Simulation summary

ScNiBC [P4/nmm] (wavelength: 633, thickness: 10) was studied in PBEsol, for the best-conducting or the mean polarisation (remark: above a zero of ε1 at 0.47 eV that is too damped to count), where its ħω_p of the lowest plasmon (most conductive polarisation or polarisation average) equals 11.90 eV.
SrSn2O3 [Pnma] was studied in r2SCAN+rVV10, where its rigidity modulus equals 13 GPa and its Young's modulus of elasticity equals 33 GPa.
Within AMSET without the carriers' screening of phonons (r2SCAN's bands fitted to HSE06's, with spin-orbit coupling), ordered Mg0.25Zn0.75Se [I-42m] is found to have an AMSET electron drift mobility at T = 900 K of 69 cm²/Vs, a peak n-type thermoelectric power factor S²σ at 900 K from AMSET of 4.7 μW/(cm K²), a Seebeck coefficient calculated with AMSET at 900 K and an electron concentration of 10¹⁹ cm⁻³ of -213 μV K⁻¹, a peak dimensionless figure of merit for electron carriers at 900 K with an assumed phonon thermal conductivity κ_ph of 0.33, an AMSET-calculated n-type mobility at 900 K along the axis with the second-highest mobility of 68 cm²/Vs and a Fröhlich scattering rate for electrons in the pristine material at 900 K of 133.4 per ps.
LaTeCl [Pnma] was studied in optB86b-vdW, where its computed energy gap equals 0.84 eV.
Within r2SCAN meta-GGA, Sr2AuSb [Fm-3m] is found to have a rigidity modulus of 24 GPa and a Young's modulus of elasticity of 60 GPa.
Within r2SCAN+rVV10, SrPd3Bi2 [C2/m] is found to have a formation enthalpy of -0.56 eV atom⁻¹.
Within r2SCAN+rVV10, for the best-conducting or the mean polarisation, Na3Cd11 [Immm] is found to have a ħω_p of the lowest plasmon (most conductive polarisation or polarisation average) of 8.08 eV.
Within HSE06 hybrid DFT, KY(TeO3)2 [Pnma] is found to have a computed smallest direct gap of 4.23 eV and a computed fundamental gap including spin–orbit effects of 4.23 eV.
Within r2SCAN with spin-orbit coupling, chalcopyrite CuAlTe2 is found to have an energy separation between the valence-band maximum and the split-off band in r2SCAN of 0.486 eV, a r2SCAN spin splitting at the valence band maximum of 0.000 meV, a r2SCAN k-linear spin-splitting coefficient at the VBM of 0.12 eV Å, a proportion of Rashba-type spin texture at the VB edge calculated with r²SCAN of 0.00 % and a uniaxial share of the spin texture around the valence band maximum, calculated with r2SCAN of 50 %.
columbite-type CaNb2O6 was studied in Boltzmann equation in r2SCAN, where its fractional contribution of intermode tunnelling to κ_ph at T = 300 K from the phonon Boltzmann equation in r2SCAN equals 14.30 %, its ratio of largest to smallest principal lattice thermal conductivity at 300 K from the phonon Boltzmann equation at the r²SCAN level equals 1.93, its lattice thermal conductivity along the least conductive direction at 300 K (r2SCAN) equals 2.98 W/mK, its r2SCAN Boltzmann-equation mean phonon linewidth relative to frequency at 300 K equals 1.97 % and its κ_l,avg (300 K, phonon BTE, r2SCAN) equals 3.96 W/mK.
Pb2V3O9 [Cc] was studied in r2SCAN+U, where its maximum on-site magnetic moment equals 0.71 μ_B, its μ_0M_s equals 0.00 T and its min(E_non-FM) − E_FM equals -1 meV per magnetic atom.
Within r2SCAN+rVV10, CuAsSe [Pnma] is found to have a formation enthalpy of -0.16 eV atom⁻¹.